compound; symmetry; system; theory; density of states within about 0.4 eV of the Fermi level [states/eV per atom]
Au8AgIn2; Immm; neutral vacancy on the Au sublattice (12-fold site), calculated in a cell of 33 atoms; r2SCAN meta-GGA; 0.310
Sc5Sb4Bi; Immm; Sn-for-Sb substitution (site 2 of 2), 25% Sn doping; r2SCAN meta-GGA; 0.296